First-principles data

PBEsol on HSE06 geometries gives the $\mathrm{Ru_{Al}}$ defect in wurtzite AlN (charge -2, spin 3/2, about C3v symmetry, nucleus: Al with 4 N at 1.81 to 1.92 Å, 3.1 Å from the atom with the most spin, mean of 6 alike) an aluminum-27 nuclear quadrupole coupling eQV_zz/h of -6.83 MHz and a site spin magnetisation (Voronoi-cell integration) of 0.028 electrons.